Calculations on TS1 for Ge–Te cleavage by HF in the GeTe cluster model GeH2(OH)-TeGeH3 in aqueous solution (3 further explicit waters, etchant at 1 mol/L, associative path; at this point: Ge-F forms and 2 H transfers) with B3LYP-D4/C-PCM yield a Ge-Te distance (bond to the leaving group) of 2.734 Å, a magnitude of the imaginary frequency of 269 cm-1, a Ge-F distance (forming bond) of 2.116 Å and an angle between the forming bond and the bond to the leaving group of 178 degrees. With DD-RSH-CAM, we obtain for Sc on Mg's site in rutile MgF2 (P42/mnm) (remark: a charge may not be stable; this method missed its lab check) a lowest stable charge of -1 e. With RPBE//r2SCAN+rVV10, we obtain for the reaction HfI4 → HfI3* + I* on bare cubic TaN(100), distorted (1.54 nm² surface unit cell) (remark: r2SCAN+rVV10 missed its lab check on barriers; a structure isn't fully relaxed; its electronic state is in doubt; the ideal slab's distortion is peculiar to this cell) a transition-state energy (relative to the separated reactants) of -1.01 eV. Calculations on the gas-phase reaction YCp2Et → YCp2 + Et with a collision-limit estimate on CCSD(T)//PBE0-D3(BJ) (remark: not checked against measurements; the program warned about an electronic state) yield a log10 of an upper bound on the high-pressure rate constant in s⁻¹ (200 °C) of -11.3, a log10 of an upper bound on the high-pressure rate constant in s⁻¹ (300 °C) of -6.0 and a log10 of an upper bound on the high-pressure rate constant in s⁻¹ (400 °C) of -2.2. With RPBE//r2SCAN+rVV10, we obtain for the reaction 2 N (adatoms) → N2(g) (desorption of a group V dimer) at two adatoms in neighbouring hollows (bare N and bare N) on clean GaN(0001) with N adatoms, strained by +1.5% in its plane (not counting the cost of moving one adatom there from the 2×2 pattern, 1.08 nm² cell) (remark: not checked against measurements; a spin crossing wasn't calculated; its electronic state is in doubt) an activation barrier of 2.50 eV. With RPBE//rev-vdW-DF2, we obtain for the reaction cyclo[CH(SiCl3)CHCHCHCH]* → (Cp)* + SiCl3* on Si-terminated MnP-type RhSi(011) (axes b < a < c) an activation barrier from the adsorbed reactant of 1.75 eV and an energy of the transition state relative to the gas-phase reactant of 1.27 eV. With scalar-relativistic r2SCAN, we obtain for a neutral Rb atom interacting with a neutral Ta atom in vacuum (most stable electronic state found) an energy of the next electron configuration found above the lowest (0.45 Å apart) of 0.56 eV, an energy of the next electron configuration found above the lowest (0.5 Å apart) of 0.98 eV, an energy of the next electron configuration found above the lowest (0.6 Å apart) of 0.90 eV, an energy of the next electron configuration found above the lowest (0.7 Å apart) of 0.86 eV, an energy of the next electron configuration found above the lowest (0.8 Å apart) of 0.82 eV and an energy of the next electron configuration found above the lowest (0.9 Å apart) of 0.81 eV. Calculations on a 4-layer stack of InSe in AbbA BccB CbbC BaaB stacking (stacking sequence read from the bottom up, capital letters denote anions) with r2SCAN+rVV10 (remark: not checked against measurements) yield an interlayer binding energy (per interface) of 14.86 meV/Å², an electrostatic potential step (vacuum above minus below) of -1.6 mV and an out-of-plane 2D polarization (positive upward) of -0.014 pC/m. Calculations on a Ga atom (neighbours O at 1.81, 1.84 and 1.92 Å; H at 1.57 Å; nearest metal Zn at 2.94 Å; 1.57 Å from the defect) at an O vacancy holding one H (charge -1; as H on metal; the missing O was bonded to 2 Ga and 1 Zn; nearest metals Ga at 1.4 Å, Zn at 1.5 Å, Ga at 2.1 Å, Zn at 3.1 Å and Ga at 3.3 Å) in a-Ga-Zn-O (cation ratio Ga:Zn = 2:1) with LAK ΔSCF on r2SCAN geometries (remark: not checked against measurements; a learned potential made the glass; metals trap two of the electrons, and in HSE06 such forms are almost never as stable as charge +1; without the cell's charged background, about 0.2 eV higher per unit of positive charge) yield a core-level Ga 2p binding-energy shift (relative to its element's mean in the defect-free film) of -0.62 eV. Calculations on a neutral Zn atom interacting with a neutral Pb atom in vacuum (most stable electronic state found, E = 0 for the dissociated atoms) with scalar-relativistic LDA (remark: not checked against measurements; lacks spin-orbit coupling, which matters here) yield an interaction energy (1.1 Å apart) of 128.8 eV, an interaction energy (1.2 Å apart) of 81.19 eV, an interaction energy (1.3 Å apart) of 51.45 eV, an interaction energy (1.4 Å apart) of 32.70 eV, an interaction energy (1.5 Å apart) of 20.71 eV and an interaction energy (1.6 Å apart) of 12.96 eV. Calculations on the reaction HF(g) → HF(surface, split or whole) on HF-adsorbed fluorinated β-Ga2O3(010) (2.9 HF nm⁻², rearranged termination with terminal and bridging F) (surface unit cell of 1.37 nm²) with HSE06//r2SCAN+rVV10 (remark: not checked against measurements; a rebuilt layer, which a real surface needn't reach) yield a mean reaction energy (from zero up to this coverage) of -0.84 eV and a mean reaction energy (from 1.5 per nm² up to this coverage) of -0.97 eV. Calculations on Al(CH3)2 adsorbed on the Mo (110) facet with r2SCAN+rVV10//rev-vdW-DF2 (remark: the same calculation in rev-vdW-DF2 missed its lab check; some starts fell apart, so it may be short-lived) yield a formation energy (against Al(s), CH4(g) and H2(g)) of -0.20 eV. Calculations on H diffusion toward the bulk at the Pt(111) surface (14.8 at./nm² of adsorbed H (7 per simulation cell), surface-to-subsurface migration of the weakest-bound atom between its most stable sites, final depth up to 2.15 Å, others as surface spectators) with RPBE on rescaled rev-vdW-DF2 geometries (remark: not checked against measurements) yield an overall barrier (without zero-point energy) of 0.84 eV. Calculations on the reaction SiH3CH3(g) + H* → SiH2CH3* + H2(g) (exchange with a surface group; the two bonds swap partners) at a surface Ge atom next to Ge on (2×1) phase of H-capped Si(001) (2.36 nm² surface cell) with HSE06-D3(BJ)//r2SCAN+rVV10 (remark: not checked against measurements) yield an adsorption energy before reaction (negative if bound) of -0.35 eV, a reaction energy (from the separated reactants to the separated products) of -0.42 eV, a reaction energy (from the separated reactants to the adsorbed products, before desorption) of -0.46 eV and a desorption energy of the gaseous product of 0.04 eV. With HSE06-D3(BJ)//r2SCAN+rVV10, we obtain for the etch step (*O)SiF3 + CH2F2(g) → *OCH2F + SiF4(g) (CH2F2 breaking the last Si-O back bond; once the site has reacted with 2 HF) on amorphous SiO2 with 4.1 OH per nm² (at the Si that starts bonded to F at 1.56, F at 1.57, F at 1.57 and O at 1.60 Å, whose 1.60 Å bond breaks, 1.45 nm² cell) (remark: not checked against measurements; a better way to the gas may need less; one patch of a glass that a learned potential made; one site of one small amorphous model; the surface is metastable, as it has a lower form) a desorption energy of the gaseous product of 0.31 eV. With r²SCAN, we obtain for an O atom (bonded to 2 In, 1 Ga and 1 Zn at 1.85 to 2.42 Å) in a-InGaZnO (In:Ga:Zn = 2:2:1) (quenched sample no. 7, free of defects) (remark: such values missed their lab check; a learned potential made the glass; the sign means little, as η is near 1) a quadrupole coupling C_Q of ¹⁷O of 2.38 MHz and a field-gradient asymmetry η of 0.97. Calculations on gas-phase NH2⁺ formation via e⁻ + Ga(NH2)2 → Ga(NH2) + NH2⁺ + 2e⁻ with r2SCAN-D4//ωB97X-D3(BJ) (remark: not checked against measurements) yield a thermochemical threshold energy at 0 K of 12.75 eV. With ωB97M-V without VV10//ωB97X-D3(BJ), we obtain for gaseous TaO(OH)2 (name: dihydroxooxotantalum) a dipole moment of 1.87 D. Calculations on an H atom (of a hydroxyl; nearest O at 0.992 and 1.70 Å; its O has Ga at 1.86 Å (which has 4 O), In at 2.19 Å (6 O)) at an O vacancy holding two H (charge +2; as one H on metal and a hydroxyl; the missing O was bonded to 1 In and 2 Ga; nearest metals Ga at 1.7 Å, Ga at 2.2 Å, In at 2.4 Å, In at 3.2 Å and Ga at 3.4 Å) in a-In-Ga-O (cation ratio In:Ga = 3:1) with LAK on r2SCAN geometries (remark: such values missed their lab check, which had only other elements; a learned potential made the glass; includes a lasting rearrangement of the glass) yield a quadrupole coupling C_Q of ²H of 0.214 MHz and a field-gradient asymmetry η of 0.06. With r²SCAN, we obtain for N(i) in HfAl (Cmcm, no. 63) (remark: not checked against measurements) a formation energy relative to that of N's most stable site (extreme Hf-rich limit, where a native defect costs no energy) of 0.00 eV, a formation energy relative to that of N's most stable site (extreme Al-rich limit, where a native defect costs no energy) of 0.00 eV and a formation energy relative to that of N's most stable site (chemical potentials midway between their two extremes) of 0.00 eV. With r2SCAN+rVV10, we obtain for near-interfacial V_O in an amorphous ZrO2/SiO2 bilayer, both layers amorphous (5.4 Å into the amorphous SiO2 from interface 1, total charge 0, reaction: Si-Si + H2 → Si-H + H-Si) (remark: one path at one site in one model; may include a change elsewhere in the stack; not checked against measurements) an energy of the initial state relative to the neutral site alone and H2 in the gas of 0.29 eV, an energy of the transition state relative to the neutral site alone and H2 in the gas of 2.68 eV and an energy of the final state relative to the neutral site alone and H2 in the gas of 0.38 eV. With r2SCAN+rVV10, we obtain for a top Hf atom (originally bonded to 6 F) carrying 1 THF on HfF4 surface with (100) orientation (surface unit cell of 1.52 nm²) a Bader charge of the Hf atom of 2.91 e, a total Bader charge of the ligands of 0.13 e, an outward displacement of the Hf atom of 0.09 Å, a length of the Hf atom's shortest bond to the surface of 2.07 Å and a number of the Hf atom's remaining bonds to the surface of 5. Calculations on an isolated pair of neutral Br and Pd atoms (lowest electronic state found, positive if the Pd end is positive) with scalar-relativistic r2SCAN yield a dipole moment (1.3 Å apart) of 1.09 D, a dipole moment (1.4 Å apart) of 1.39 D, a dipole moment (1.5 Å apart) of 1.59 D, a dipole moment (1.6 Å apart) of 1.76 D, a dipole moment (1.8 Å apart) of 2.11 D and a dipole moment (2 Å apart) of 2.59 D. Calculations on B on As's site in zinc-blende InAs (F-43m) (charge -2, no free-carrier scattering, 1e20 defects/cm³, 300 K, relaxation-time approximation) with PBEsol (partly with r2SCAN force constants) + T-matrix and Boltzmann transport (remark: the same calculation in r2SCAN missed its lab check on dopants that give free carriers; the defect's scattering is probably a little low; the host's gap nearly or wholly closes in this functional) yield a phonon frequency (below which 50% of the heat is carried) of 0.93 THz and a phonon mean free path (below which 50% of the heat is carried) of 340 nm.